| Compound | System | Theory | Mass-weighted structural difference ΔQ = (Σ mi ΔR_i²)^½ between charge states +1 and 0 [amu^½ Å] | ΔR_max between charge states +1 and 0 [Å] |
|---|---|---|---|---|
| m-HfO₂ | Sr on the Hf site (Sr_Hf), N↑ − N↓ equivalent to 1 μB at q = +1 and 0 μB at q = 0, higher-lying local minimum at q = 0 | hybrid DFT (HSE06) | 3.04 | 0.33 |